DFT results

We ran HSE06 on Ti4InAs3 [P63/mmc] and found that its calculated band gap E_g is 0.00 eV. When PbLaFeSnO6 [Pc] is calculated with PBEsol+DMFT (remark: not the ground state), the largest long-lived d-shell local moment in the paramagnetic state is 4.701 Bohr magnetons and the largest equal-time local magnetic moment of any d shell is 4.729 Bohr magnetons. When cristobalite-type germanium oxide [P41212] ((100) biaxial strain, ε = +1.6%) is calculated with PBEsol, the average electron effective mass is 0.46 mₑ. We ran AFQMC on AsSCl [P-1] and found that its cohesive energy E_c is 2.891 eV per atom. We ran MACE-MPA-0 (machine-learned potential) on LiRuPb2O6 [R3] (remark: doubtful: it relaxed to a cell whose proportions differ from the given one's by over 8%) and found that its lowest ω_opt(Γ) (< 0 if imaginary) is 68.37 cm^-1. We ran HSE06+D3 on C16H10ZnN4O2 [P-1] (at 4 GPa) and found that its d_max from O to its first coordination shell is 1.289 Å and its relative change in volume ΔV/V_0 is -14.79 %. We ran r2SCAN on ordered CdBe2Se1.5Te1.5 [P3m1] and found that its elastic constant C33 is 131.3 GPa, its elastic constant C44 is 24.13 GPa, its Poisson's ratio from the Hill-averaged bulk and shear moduli is 0.287, its v_L (polycrystal) is 4.286 km/s, its v_t (polycrystal) is 2.342 km/s and its elastic-constant Debye temperature T_D is 270.8 K. We ran rev-vdW-DF2 on Hf3ZrS4Se4 [P-3m1] and found that its volume per atom is 23.5 A^3/atom.